At the RPA@r2SCAN level, tetragonal Hg-Sn-Bi compound HgSnBi2 (space group P4/mmm, No. 123) shows a ΔHf of 0.14 eV atom⁻¹. According to SevenNet-0 (machine-learned potential), tetragonal Fe-Pd compound Fe7Pd (space group I4/mmm, No. 139) has a ΔHf of -0.03 eV atom⁻¹. According to MACE-MPA-0 (machine-learned potential), orthorhombic Sr-Au-Al compound Sr2AuAl (space group Amm2, No. 38) has a ΔHf of -0.48 eV atom⁻¹. According to HSE06+D3(BJ), monoclinic C12H8AgN5S3 (space group C2, No. 5) (remark: doubtful: it includes the strain energy of another functional's geometry) has a ΔHf of 0.18 eV atom⁻¹. According to r²SCAN, rhombohedral yttrium arsenide Y5As (space group R-3m, No. 166) has a ΔHf of -0.48 eV atom⁻¹. At the MACE-MPA-0 (machine-learned potential) level, W2N3I3 (space group Pm) (remark: doubtful: it includes the strain energy of another functional's geometry) shows a ΔHf of -0.12 eV atom⁻¹. According to optB88-vdW, trigonal ordered Hf1.5Zr0.5BiAs (space group P3m1, No. 156) has a ΔHf of -0.68 eV atom⁻¹. At the GGA-PBEsol level, Ba3FeTa2O9 (space group P-3m1) shows a ΔHf of -2.85 eV atom⁻¹. According to PET-OMat-S (machine-learned potential), rhombohedral Y-Cu-Al compound Y2Cu3Al (space group R-3m, No. 166) has a ΔHf of -0.31 eV atom⁻¹. According to LDA, tetragonal Al-Ru-Co-Ni compound Al4RuCo4Ni (space group P4/mmm, No. 123) (remark: doubtful: it includes the strain energy of another functional's geometry) has a ΔHf of -0.47 eV atom⁻¹. At the LDA level, hexagonal NbReSe2Te2 (space group P-6m2, No. 187) (remark: doubtful: it includes the strain energy of another functional's geometry) shows a ΔHf of -0.24 eV atom⁻¹. According to BLYP, hexagonal ordered Zr1.5Ti1.5Ga (space group P-6m2, No. 187) (remark: doubtful: it includes the strain energy of another functional's geometry) has a ΔHf of -0.19 eV atom⁻¹. At the GGA-PBEsol level, LuTaO4 (space group I41/amd) shows a ΔHf of -3.16 eV atom⁻¹. At the LDA level, rhombohedral Au-In-Sn compound Au8In3Sn (space group R3m, No. 160) shows a ΔHf of -0.02 eV atom⁻¹. At the PET-OMat-S (machine-learned potential) level, tetragonal Sc-Fe-Pt compound Sc4FePt (space group P4/mmm, No. 123) shows a ΔHf of -0.43 eV atom⁻¹. According to LDA, V6NO (space group R-3) (remark: doubtful: it includes the strain energy of another functional's geometry) has a ΔHf of -1.02 eV atom⁻¹.